An In atom (neighbours O at 2.09, 2.10, 2.19, 2.20 and 2.22 Å; nearest metal Zn at 3.25 Å; 3.51 Å from the defect) at an O vacancy (charge +1; the missing O was bonded to 3 Ga; nearest metals Ga at 1.8 Å, Ga at 2.0 Å, Ga at 2.4 Å, Ga at 2.8 Å and Zn at 3.4 Å) in melt-quenched amorphous InGaZnO4 (quench rate 3 K/ps) was studied in HSE06 on r2SCAN geometries (remark: a learned potential made the glass; this form is never the stable one in HSE06), where its s-channel spin population in the atom's projector augmented-wave sphere equals -0.001 electrons, its p-electron spin moment of the atom within its PAW sphere equals -0.001 electrons and its d spin density integrated over the atom's PAW sphere equals 0.000 electrons.